amorphous InGaZnO4, Ga atom (bonded to 4 O; 3.34 Å from the defect) at an O vacancy (charge +2; the missing O was bonded to 3 In and 1 Zn; nearest metals Zn at 1.7 Å, In at 2.2 Å, In at 2.3 Å, Ga at 3.1 Å and Ga at 3.3 Å) / LAK on r2SCAN geometries (remark: such values missed their lab check; a learned potential made the glass; includes a lasting rearrangement of the glass) / ⁷¹Ga NMR quadrupolar coupling parameter C_Q 21.7 MHz